## rock-salt magnesia, Pt$_{Mg}$, net spin 0 μB at charge +2 and 1 μB at charge +1
HISS results
remark: such values missed their lab check
E$_{em}$ for electron capture at q = +2 (vertical, if radiative): 2.60 eV
vertical photoionisation energy for electron release from charge state +1: 6.41 eV
vertical luminescence energy for valence-band hole capture, initial defect charge +1: 1.40 eV
vertical excitation energy from the VBM to the defect level, initial charge state +2: 5.21 eV

## rhombohedral LAO (space group No. 167), carbon interstitial migration, path: the lowest for long-range travel, charge -2
DFT-PBEsol results
remark: not checked against measurements
migration energy barrier: 2.20 eV

## tetragonal (P42/nmc) Hf0.5Zr0.5O2, clamped to the polar phase's (101) plane at 0% biaxial strain, in its own lowest orientation, one quasi-random Hf16Zr16O64 cell
HSE06 on r²SCAN+rVV10 geometries results
remark: the same calculation in r2SCAN+rVV10 missed its lab check
relative energy with respect to the ferroelectric Pca2_1 film: 55.6 meV per formula unit

## a free-standing (101) film of 5 cation layers cut from polar orthorhombic (Pca21) HfO2, polar axis c, bare
one-shot HSE06 on r²SCAN+rVV10 orbitals and geometries results
remark: not checked against measurements; it may have no barrier to the lower form; only metastable; the k-mesh can miss a band edge
EA (positive polar face): 1.40 eV
depth of the conduction band minimum below the vacuum level of the negative polar face: 3.03 eV

## OH-terminated amorphous Al$_2$O$_3$ (7.2 OH/nm²), reaction O-H* + InMe3 → O-InMe2* + CH4 (first ligand exchange), 1.11 nm² cell
rev-vdW-DF2//r²SCAN+rVV10 results
remark: r2SCAN+rVV10 missed its lab check on barriers; one patch of a glass that a learned potential made
activation energy from the adsorbed state: 0.47 eV
apparent activation energy (TS relative to the separated reactants): -0.58 eV
reverse activation energy from the adsorbed products: 1.74 eV

## subsurface B migration toward the (111) surface of Mo, 1.9 B atoms/nm², from its most stable site up to 2.15 Å deep to that on the surface
RPBE on rescaled rev-vdW-DF2 geometries results
remark: not checked against measurements; a host atom moved far off its site; a whole plane shifted sideways, so it may depend on the slab's size
zero-point-exclusive overall barrier height: 1.43 eV

## 4H-silicon carbide (space group No. 186), (Sc$_{Si}$ + Sc$_{Si}$) complex, 4H polytype, charge -1, spin 1/2, on the quasi-cubic site of Si and the quasi-cubic site of Si, about C1 symmetry, nucleus: Sc with 4 C at 2.09 to 2.13 Å, part of the defect, 2.12 Å from the atom with the most spin
PBEsol on HSE06 geometries results
remark: not checked against measurements; the sign means little, as η is near 1
⁴⁵Sc quadrupolar coupling constant C$_Q$: -11.6 MHz

## OH-terminated SiO$_2$(101) (α-cristobalite, single silanols, 4.9 OH nm⁻²), etch step (*O)3SiF + H2O(g) → (*O)2SiF(OH) + *OH (H2O breaking the Si-O back bond; biaxially strained by -2%), 1.57 nm² cell
transition-state theory on RPBE//r²SCAN+rVV10 results
remark: r2SCAN+rVV10 missed its lab check on barriers; a higher saddle may lie on the way
log10 of the rate of passage through the TS in s⁻¹ per free site from the gas-phase reactant at 1 Torr and 25 °C: -24.4
log10 of the rate of passage through the TS in s⁻¹ per free site from the gas-phase reactant at 1 Torr and 250 °C: -13.1
log10 of the rate of passage through the TS in s⁻¹ per free site from the gas-phase reactant at 1 Torr and 600 °C: -7.1
log₁₀[k(25 °C)/s⁻¹] for reaction from the adsorbed complex: -19.1
log₁₀[k(250 °C)/s⁻¹] for reaction from the adsorbed complex: -5.9
log₁₀[k(600 °C)/s⁻¹] for reaction from the adsorbed complex: 1.1

## amorphous Si2N2O with 1.7 NH2, 3.4 OH and 3.4 NH per nm², surface Si atom (bonded to O and 3 N, and to O of the adsorbate; 2.0 Å below the adsorbate-free surface's top heavy atom) beside intact adsorbed MeCHO, coverage 0.85 per nm²
HSE06 ΔSCF on r²SCAN+rVV10 geometries results
remark: its lab check passed, but had no case like this; one small patch, and a learned potential made the glass; the surface is metastable, as it has a lower form; at best metastable, as a reacted form is lower
E$_B$(Si 2p3/2) (adsorbate-free surface E$_{vac}$ = 0, calibrated to one experimental line): 107.39 eV
Si 2p3/2 relative binding energy (substrate line set to zero): 0.68 eV

## Ge(111), with one H on each top Ge atom, etch step (*Ge)SiH2F + HCl(g) → *GeH + SiH2ClF(g) (HCl breaking the last Si-Ge back bond), 1.25 nm² cell
HSE06-D3(BJ)//r²SCAN+rVV10 results
remark: its k-points omit Γ, so the gap may be too wide
computed initial thin-slab band gap including surface states: 1.82 eV
slab HOMO energy vs. vacuum before the reaction step: -4.96 eV
LUMO level of the slab before the etch step (E$_{vac}$ = 0): -3.14 eV
computed transition-state bandgap of the thin slab with surface states: 1.82 eV
computed band gap E$_g$ of the thin slab after reaction (surface states included, any gas-phase product removed): 1.82 eV
highest occupied energy level of the slab relative to vacuum after the reaction step and removal of any gaseous product: -4.88 eV

## a-InGaZnO (In:Ga:Zn = 4:1:1), O atom (bonded to 2 In and 2 Zn at 1.96 to 2.24 Å), defect-free, quenched sample 6
HSE06 on r²SCAN geometries results
remark: such values missed their lab check; a learned potential made the glass
¹⁷O C_Q: -1.24 MHz

## cubic yttria (space group No. 206), Au$_{i}$, in the lowest form on its migration path
DFT (r2SCAN) results
remark: not checked against measurements
relaxation volume in charge state +1 with the Fermi level at the valence band maximum: 15.6 Å³
relaxation volume in charge state +1 with the Fermi level at the conduction band minimum: 19.9 Å³

## Mn atom dissolved interstitially in amorphous Si$_3$N$_4$, mean over cells' lowest sites
HSE06 on r²SCAN geometries results
remark: not checked against measurements; a learned potential made the glass; the guest binds to a flaw of the glass in some cells; charge or spin leaves the guest in some cells; inside a band
(3+/2+) triple donor level above the valence band: -0.03 eV

## SiH3CH3 adsorbed on Ru/Si-terminated CsCl-type RuSi(110) precovered with 13.4 O per nm², 0.97 nm² cell
r²SCAN+rVV10//rev-vdW-DF2 results
remark: the same calculation in rev-vdW-DF2 missed its lab check on clean surfaces; the surface itself rearranges; the layer rearranges into a lower form than its reference; it may split as it lands; may include a further rebuilding of the surface; it binds differently on the clean surface
change in adsorption energy relative to the clean surface (positive = weaker binding): 1.53 eV

## otherwise clean AlN(11-20), reaction NH3(g) + C2H5* → NH2* + C2H6(g) (exchange with a surface group; the molecule's H atom bonds to the surface group's C atom, and the rest of the molecule stays on the surface) at a surface Al atom, a neighbouring N bears H, 1.07 nm² cell
transition-state theory on r²SCAN+rVV10 results
remark: not checked against measurements
lg(r/s⁻¹) per vacant site for reaction from the gas phase at 1100 °C and 1 Torr: 4.3
lg(r/s⁻¹) per vacant site for reaction from the gas phase at 1350 °C and 1 Torr: 4.2
lg(r/s⁻¹) per vacant site for reaction from the gas phase at 1600 °C and 1 Torr: 4.1
log10(k$_f$/s⁻¹) at 1100 °C starting from the adsorbed pre-reaction complex: 8.8
log10(k$_f$/s⁻¹) at 1350 °C starting from the adsorbed pre-reaction complex: 9.5
log10(k$_f$/s⁻¹) at 1600 °C starting from the adsorbed pre-reaction complex: 10.0

## oxidative-addition intermediate in the homogeneous gas reaction between MoI$_4$ and N$_2$H$_4$ that produces Mo(NH$_2$)$_2$I$_4$, triplet, with both the old and the new bonds
ωB97X-D3(BJ) results
entropy relative to the separated reactants at 298 K and 1 bar: -173.4 J/(mol K)
Hirshfeld charge of the first reactant fragment: -0.44 e
integrated spin density on the atoms of reactant 1: 1.97

## amorphous InZnO_x (In/Zn = 1/5), O atom (neighbours Zn at 1.86 Å (which has 2 O), Zn at 2.01 Å (4 O), Zn at 2.01 Å (4 O), In at 2.15 Å (5 O); 3.23 Å from the defect) at interstitial H (charge -1; as H on metal; nearest metals Zn at 1.7 Å, Zn at 1.7 Å, Zn at 1.9 Å, Zn at 3.1 Å and Zn at 3.2 Å)
DFT (r2SCAN) results
remark: such values missed their lab check; a learned potential made the glass; usually not the lowest form at this charge
¹⁷O C_Q: -2.84 MHz
quadrupolar asymmetry: 0.48

## bixbyite indium(III) oxide, (Mg$_{In}$ + Zn$_{In}$) complex, charge -1, spin 1/2, on the In site with 6 O at a mean 2.18 Å and the In site with 6 O at a mean 2.19 Å, about C1 symmetry, nucleus: In with 6 O at 2.14 to 2.26 Å, 2.26 Å from the atom with the most spin
r²SCAN on HSE06 geometries results
remark: this charge is never the stable one; the isotropic part lacks core polarization
Fermi contact hyperfine parameter a of ¹¹⁵In: -57.9 MHz
anisotropic ¹¹⁵In hyperfine interaction constant b (A∥ = a + 2b): -2.57 MHz

## Y atom dissolved interstitially in amorphous AlN, mean over cells' lowest sites
r²SCAN+rVV10 on r²SCAN geometries results
remark: not checked against measurements; a learned potential made the glass; a charge between them is left out, as it didn't stay on the guest
(3+/+) transition level above the valence band: 1.03 eV

## hydrogen-terminated Si$_{0.5}$Ge$_{0.5}$ (100)-(2×1) with singly capped dimer atoms, modified by adding 3.3 × 10¹⁴ cm⁻² of HF, recoil ejection of H from the surface, kick along the outward normal to the H atom, which has 1 H-Ge bond to the surface and lies 1.79 Å below the highest atom, 1.22 nm² cell at 0 K
r²SCAN molecular dynamics results
remark: not checked against measurements
outward kinetic energy of the emitted hydrogen atom far from the surface, estimated for a recoil of 3.356 eV: 0.09 eV
outward kinetic energy of the emitted hydrogen atom far from the surface, estimated for a recoil of 4.77 eV: 1.53 eV

## Cu at the Σ3 (112)[1-10] symmetric tilt grain boundary in fcc Rh, 1.41 solute atoms per nm²
RPBE results
remark: the same calculation in r2SCAN missed its lab check
lowest segregation energy E$_{seg}$,min with respect to the most stable solute site in bulk Rh (negative if bound): -0.12 eV

## monoclinic ZrO$_2$(-111) hydroxylated to 4.5 bridged OH groups/nm², N atom (in C4H11N2Zr; bonded to 2 C and Zr, and to Zr of the surface) of the adsorbed product of the step O-Zr(NMe2)3* → O-Zr(NMe2)(NMeCH2)* + HNMe2 (earlier: Zr(NMe2)4 binds at O-H and loses NMe2 as HNMe2), coverage 0.75 per nm²
r²SCAN ΔSCF on r²SCAN+rVV10 geometries results
remark: its lab check passed, but had no case like this; the product may have lower forms
E$_B$(N 1s) (adsorbate-free surface E$_{vac}$ = 0, calibrated to one experimental line): 402.61 eV

## clean β-Ga$_2$O$_3$(010), ordered monolayer of C6H6O (R-OH → RO* + H*, R = phenyl, H* on a surface anion), 1.46 molecules per nm², 1 per cell
rev-vdW-DF2 results
remark: includes a rearrangement of the surface
average number of bonds between adsorbate and surface, N$_b$: 1 per molecule
O–Ga adsorption bond length (O of the molecule, Ga of the surface): 1.84 angstrom

## diamond cubic silicon, (Sb$_{Si}$ + Te$_{Si}$) complex, net spin 1 μB at charge +2 and 0 μB at charge +1
HISS + one-dimensional multiphonon theory with HSE06 coupling results
remark: it has rearranged away from the named sites; the pair isn't bound at some charges; one vibration describes it poorly; such values missed their lab check badly, and real capture can be far faster
direct NMP hole capture cross section, 300 K, charge state +1: 1.4e-16 cm²

## diamond (carbon), Fe$_{C}$, charge +1, spin 1/2, about D2d symmetry
r²SCAN on HSE06 geometries results
total carbon spin population: -0.08 electrons
total iron spin population: 1.08 electrons

## amorphous In-Zn oxide (In:Zn = 1:2), Zn atom (bonded to 4 O; 3.93 Å from the defect) at an O vacancy with one H 2.9 Å away (charge -1; as H on metal; the missing O was bonded to 1 In and 3 Zn; the metals nearest to the vacant site are Zn at 1.5 Å, Zn at 1.6 Å, Zn at 1.9 Å, In at 2.7 Å and In at 2.9 Å)
DFT (r2SCAN) results
remark: not checked against measurements; a learned potential made the glass; metals trap two of the electrons, and in HSE06 such forms are almost never as stable as charge +1; without the cell's charged background, about 0.2 eV higher per unit of positive charge; with the core hole its sign may differ
initial-state zinc 1s core-electron binding energy minus its mean value in the film without defects: 0.07 eV
initial-state Zn 1s core-level binding energy shift relative to the same atom in the defect-free structure: 0.04 eV

## β-Si$_3$N$_4$(0001) with respective NH$_2$ and NH surface densities of 6.0 and 6.0 nm⁻², reaction N-H* + SiMe2(OMe)2 → N-SiMe2(OMe)* + MeOH (first ligand exchange), 1.50 nm² cell
transition-state theory on rev-vdW-DF2//r²SCAN+rVV10 results
remark: r2SCAN+rVV10 missed its lab check on barriers; a higher saddle may lie on the way
log10(k$_f$/s⁻¹) at 100 °C starting from the adsorbed pre-reaction complex: -2.9
log10(k$_f$/s⁻¹) at 200 °C starting from the adsorbed pre-reaction complex: 0.0
log10(k$_f$/s⁻¹) at 300 °C starting from the adsorbed pre-reaction complex: 1.8
log10(k$_f$/s⁻¹) at 400 °C starting from the adsorbed pre-reaction complex: 3.2

## HCl on SiCl-precovered (9.6 nm⁻²) Ni-terminated δ-Ni$_2$Si(100), b<a<c, 1.05 nm² cell
rev-vdW-DF2 results
remark: this method missed its lab check on clean surfaces; an adsorbed state may be short-lived; it binds differently on the clean surface
change in adsorption energy relative to the clean surface (positive = weaker binding): 0.29 eV

## Ni(CH$_3$N(CH$_2$)CH$_2$CH$_2$N(CH$_3$)CH$_3$)Cl$_2$(ad) → NiCl$_2$(ad) + CH$_3$N(CH$_2$)CH$_2$CH$_2$N(CH$_3$)CH$_3$(ad) on Ni$_2$Al$_3$(10-11) (Al-terminated)
rev-vdW-DF2 results
Ni–N distance in the transition state, breaking bond: 3.93 angstrom
magnitude of the imaginary frequency at the transition state in the rigid-slab approximation: 46 cm-1
net Bader charge of the adsorbate at the transition state: -3.67 e
ΔE$_{ZPE}$‡ for the forward reaction: -0.04 eV

## ZrSiO$_4$ glass, reaction Si-O + NH3 → Si-NH2 + H-O of one molecule with one Si-O bond, at one 1.64 Å bond picked as typical, with the attacked Si bonded to 4 O, and the leaving O to 2 Si at an angle of 120° to the bond
rev-vdW-DF2 on r²SCAN+rVV10 geometries results
remark: the same calculation in r2SCAN+rVV10 missed its lab check on reaction energies; a learned potential made the glass; other bonds change too; the search is unsure in glasses with a metal
ΔE$_{rxn}$ (vs. free molecule + empty glass, negative = favourable): 1.06 eV

## the reaction AlH(N(CH3)2)* → Al(N(CH3)2)* + H* on Al-terminated D023-ZrAl3(110)
harmonic transition-state theory on r²SCAN+rVV10//rev-vdW-DF2 results
remark: the same calculation in rev-vdW-DF2 missed its lab check on barriers
log10(k$_f$/s⁻¹) at 200 °C: 5.5
log10(k$_f$/s⁻¹) at 300 °C: 6.8
log10(k$_f$/s⁻¹) at 400 °C: 7.8
log10 of the reverse rate coefficient in s⁻¹ per surface site at 300 °C, for unit coverages of the reacting species: 9.4

## elementary step HCOOH* → COOH* + H* on C$_2$H$_5$-covered Ru(0001) with 4.9 preadsorbed C$_2$H$_5$ per nm², 1.02 nm² cell
optB88-vdW//rev-vdW-DF2 results
remark: the same calculation in rev-vdW-DF2 missed its lab check on clean surfaces' barriers; the layer has a lower arrangement that the search missed; the search may have missed a lower arrangement of the layer; the barrier may be far too high, as the top wasn't joined to the reactant; any barrier to entering the layer is left out; no saddle, as the path falls straight to the products
E$_{max}$(proposed path) − E(gas-phase reactant): -0.39 eV